r²SCAN+rVV10 gives tetragonal Cs3ZnCl5 [I4/mcm, no. 140] a density of 3.58 g/cm3, a formation energy ΔE<sub>cp</sub> relative to the most competing phases of -2 meV/atom and a cohesive energy per atom of 3.29 eV atom⁻¹. r²SCAN+rVV10 gives CuBa<sub>2</sub>O<sub>2</sub>Cl [P-3m1] a calculated E<sub>gap</sub> of 2.59 eV. r²SCAN predicts that LuCsS<sub>2</sub> [R-3m] has a formation enthalpy of -2.08 eV atom⁻¹. r²SCAN predicts that rutile-type ReO<sub>2</sub> has a calculated E<sub>gap</sub> of 0.00 eV. r²SCAN predicts that Al<sub>3</sub>FeMg<sub>2</sub>S<sub>8</sub> [R3m] has a density of 2.78 g/cm3, a formation energy ΔE<sub>cp</sub> relative to the most competing phases of 61 meV/atom and a cohesive energy per atom of 4.24 eV atom⁻¹. r²SCAN+rVV10 predicts that MnBiO<sub>3</sub> [P4mm] has a formation enthalpy of -1.69 eV atom⁻¹. r²SCAN+rVV10 gives Cs2BeSiO4 [C2] a formation enthalpy of -2.64 eV atom⁻¹. r²SCAN+rVV10 predicts that RhBaN [P6<sub>3</sub>/mmc] has a magnetic moment of 0.00 μB/atom. r²SCAN+U gives CrMn<sub>7</sub>O<sub>12</sub> [C2/c] (remark: the magnetic order is undecided) a largest atomic magnetic moment of 3.43 Bohr magnetons, a magnetization of 1.72 T and a lowest energy among non-FM spin configurations, referenced to FM of 1 meV per magnetic atom. r²SCAN+rVV10 gives MnOCl [Pmmn] a density of 3.67 g/cm3, a formation energy ΔE<sub>cp</sub> relative to the most competing phases of 79 meV/atom, a cohesive energy per atom of 4.33 eV atom⁻¹ and a DOS at the Fermi level of 0.29 per eV per atom. r²SCAN+U gives Mn<sub>3</sub>CoLi<sub>2</sub>O<sub>8</sub> [R-3m] a formation enthalpy of -1.94 eV atom⁻¹. evGW0 gives layered alpha-AlLiO<sub>2</sub> a calculated E<sub>gap</sub> of 10.44 eV.